r2SCAN meta-GGA gives wurtzite AlN alloyed with B at 4.17% of the cation sites ((0001) film with εxx = εyy = +3% in the film plane, one Al46B2N48 SQS supercell, all dipoles reversed together via the layered hexagonal structure) (remark: the same calculation in r2SCAN+rVV10 missed its lab check; real films switch at far lower fields) an intrinsic coercive field from the maximum slope of the switching path, forward of 26.4 MV/cm and a backward intrinsic coercive field (maximum-slope estimate from the switching path) of 26.3 MV/cm.
r²SCAN+rVV10 predicts that polar orthorhombic (Pca21) Hf0.5Zr0.5O2 with La on 6.25% of the cation sites and compensating vacancies on 1.56% of the O sites ((001) film at +1% biaxial strain, one quasi-random Hf15Zr15La2O63 cell, uniform polarization reversal with oxygen crossing the cation planes, through Pbcm) (remark: this method missed its lab check; real films switch at far lower fields) has an intrinsic coercive field from the maximum slope of the switching path, forward of 16.1 MV/cm and a backward intrinsic coercive field (maximum-slope estimate from the switching path) of 15.6 MV/cm.
DFT-LDA gives Ba-substituted polar orthorhombic HfO2 with Ba on 3.12% of cation sites and 1.56% of the O sites vacant to compensate it ((001) thin film, in-plane biaxial strain 0%, one Hf31BaO63 quasirandom supercell, homogeneous ferroelectric switching along the polar/spacer layer-exchange path) (remark: the same calculation in r2SCAN+rVV10 missed its lab check; real films switch at far lower fields) an intrinsic coercive field from the maximum slope of the switching path, forward of 20.4 MV/cm and a backward intrinsic coercive field (maximum-slope estimate from the switching path) of 14.2 MV/cm.
DFT-LDA gives wurtzite Al0.75Sc0.25N alloyed with Y at 8.33% of the cation sites ((0001) film with εxx = εyy = +2% in the film plane, one Al32Sc12Y4N48 SQS supercell, all dipoles reversed together via the layered hexagonal structure) (remark: the same calculation in r2SCAN+rVV10 missed its lab check; real films switch at far lower fields) an intrinsic coercive field from the maximum slope of the switching path, forward of 14.0 MV/cm and a backward intrinsic coercive field (maximum-slope estimate from the switching path) of 12.6 MV/cm.